Calculated properties

According to rev-vdW-DF2, MgGeO2 (P4mm, No. 99) has a volume of 15.3 Å³ per atom.
According to r2SCAN, HfTi2NbO8 (Imm2, No. 44) has a magnetization M of 0.08 Bohr magnetons per atom.
According to PBE+D3(BJ), VPtSe4 (C2/m, No. 12) has an enthalpy of formation of -0.43 eV per atom.
According to r2SCAN, AuAlSbCl (R3m) (at 1.5 GPa) has a volume of 23.4 Å³ per atom.
According to PBEsol, Y3AlO6 (Cm) (+1.2% biaxial strain in the (001) plane) has a strain energy of 1.847 meV atom⁻¹ and a mean in-plane normal stress in the tension-positive convention of 1.790 GPa.
According to PET-OMat-S (machine-learned potential), HfGeSi4N8 (Pm, No. 6) (remark: without LO-TO splitting) has a top zone-centre optical mode of 1046 cm^-1.
At the r²SCAN+D3(BJ) level, ordered Ga0.4Al0.6As (I-4m2, No. 119) (+0.8% biaxial strain in the (001) plane) shows a theoretical smallest direct gap of 1.540 eV.
At the SevenNet-0 (machine-learned potential) level, Sc2LaAlO6 (R3, No. 146) shows a Hill shear modulus of 74.66 GPa, a Young's modulus E in the Hill approximation of 193.9 GPa, an elastic constant C11 of 301.0 GPa, an elastic constant C12 of 127.8 GPa, an elastic constant C13 of 98.91 GPa and an elastic constant C33 of 218.4 GPa.
At the LDA level, KC (I4_1/acd, No. 142) shows a theoretical band gap of 3.20 eV.
According to MACE-MPA-0 (machine-learned potential), Pb2LaNbO6 (P4/mmm, No. 123) has a lowest optical phonon frequency at Γ (imaginary shown as negative) of -314.9 cm^-1.
At the PBE level, InAs (P6_3mc, No. 186) (on the lattice of InP) shows an elastic constant C44 of 18.56 GPa, a ν (Hill average) of 0.368, a polycrystalline longitudinal sound velocity of 4.301 km s⁻¹, a vt (polycrystal) of 1.966 km s⁻¹ and a Debye temperature derived from elastic moduli of 221.4 K. Experimentally, unstrained InAs (F-43m) has a Poisson's ratio of 0.28 (polycrystal), a longitudinal speed of sound of 4.2 km/s and a transverse speed of sound of 2.35 km/s. Experimentally, unstrained InAs (zinc blende, F-43m) has a Debye temperature of 247 K.
At the PBE level, a two-dimensional (2D) nanosheet of ordered Hf0.5Ti0.5Se2 (+1% uniaxial strain along a shortest lattice vector) (remark: doubtful) shows a density of electronic states g(E) within roughly 0.2 eV on either side of the Fermi level of 0.130 states/eV per atom.
According to r2SCAN, ZrHfO4 (P21/c) (-2.25% uniaxial strain along [001]) has a volume of 12.6 Å³ per atom.
At the LDA level, Li3Cd (Fm-3m) (+0.75% uniaxial strain along [111]) (remark: doubtful: the k-mesh, or the interpolation on it, may be too coarse) shows a density of electronic states g(E) within roughly 0.2 eV on either side of the Fermi level of 0.447 states/eV per atom and a mean Fermi velocity ⟨vF⟩ of 7.736 10⁵ m/s.
According to r2SCAN, WReO6 (P4/mmm, No. 123) has a density of electronic states g(E) within roughly 0.2 eV on either side of the Fermi level of 0.168 states/eV per atom.
At the Stillinger-Weber (force field) level, Zn6Se5Te (R3, No. 146) shows a lowest optical phonon frequency at Γ (imaginary shown as negative) of 79.64 cm^-1.
According to PBE, ordered Ba0.5Sr0.5CuO2 (Amm2, No. 38) (+1.6% uniaxial strain along [100]) has a density of electronic states g(E) within roughly 0.2 eV on either side of the Fermi level of 0.184 states/eV per atom, a strain energy of 1.290 meV atom⁻¹ and a uniaxial stress (+ tensile, − compressive) of 2.023 GPa.
According to HSE06, Cd5Hg2SeTe6 (Imm2, No. 44) has a theoretical smallest direct gap of 0.939 eV.
At the PBE level, T′-Nd2CuO4 (+5.4% shear strain between [100] and [001]) shows a theoretical band gap of 0.00 eV.
According to HSE06@PBE, As2Se3 (C2/m, No. 12) (+3% biaxial strain in the (100) plane) has a theoretical band gap of 0.74 eV. Experiment gives unstrained As2Se3 (amorphous) an optical gap of 1.76 eV (Tauc plot).
According to GFN1-xTB (tight binding), Ti4WC5 (R-3m, No. 166) (+2% uniaxial strain along [0001]) has a strain energy of 4.006 meV atom⁻¹ and a uniaxial stress (+ tensile, − compressive) of 6.530 GPa.
According to PBE, Fe2CoNiB4 (Pm, No. 6) (+1% biaxial strain in the (001) plane) has a volume of 7.9 Å³ per atom.
According to PBEsol, InAl2N3 (Cm) (+3% biaxial strain in the (010) plane) has a strain energy of 23.01 meV atom⁻¹ and a mean in-plane normal stress in the tension-positive convention of 10.15 GPa.
At the PBE level, ordered Hf0.5Ti0.5N (Pmmn, No. 59) shows an a-axis length of 3.130 Å, a cell parameter along the b axis of 4.420 Å, a lattice parameter c of 6.235 Å, a volumetric mass density of 9.794 g/cm3, a mean NN distance of 2.171 Å and a shortest N–neighbor distance in the first coordination shell of 2.138 Å.